DFT results

Crystal  Space group  System  Theory  Remark  Energy of formation [eV per atom]  measured
zinc-blende Si0.5Ge0.5  F-43m  -  optB86b-vdW  doubtful: it includes the strain energy of another functional's geometry  0.03  -
GeHf2N4  P21/m  -  DFT-LDA  -  -1.23  -
MnPBr  Pca21  ferromagnetic order  GGA-PBE  -  -0.13  -
Ga-Cu compound GaCu2  I4/mmm  -  PET-MAD-S 1.6 (machine-learned potential)  -  -0.07  -
K2PbSnF6  P4/mmm  -  MS2  doubtful: it includes the strain energy of another functional's geometry  -2.27  -
potassium manganese titanium oxide (K3MnTi7O17)  Cm  -  PBE+U  -  -3.18  -
Li-Cd-Sn compound Li2CdSn  P-6m2  -  DFT-LDA  doubtful: it includes the strain energy of another functional's geometry  0.00  -
Cu2OSe  P-4m2  -  r²SCAN  doubtful: it includes the strain energy of another functional's geometry  -0.36  -
ZnSnCSe  I212121  -  r2SCAN+D3(BJ)  doubtful: it includes the strain energy of another functional's geometry  0.19  -
B1 InN  -  -  GGA-PBE  -  0.30  InN (P63mc): formation enthalpy = -4.2 kcal/mol (298 K)
vanadium tungsten silicide (VW2Si6)  C2/m  -  r²SCAN  -  -0.35  -
Tl2BiAsSnS6  P3  -  GGA-PBEsol  doubtful: it includes the strain energy of another functional's geometry  -0.33  -
potassium sodium cobalt oxide (K4Na2Co2O5)  P42/mnm  -  PBE+U  -  -1.37  -
Mg2SnGeN4  Pc  -  GGA-PBE  doubtful: it includes the strain energy of another functional's geometry  -0.41  -
tantalum titanium silicide (Ta2TiSi6)  C222  -  LAK  doubtful: it includes the strain energy of another functional's geometry  -0.39  -
LaLuY2O6  I-42m  -  r²SCAN  -  -3.46  -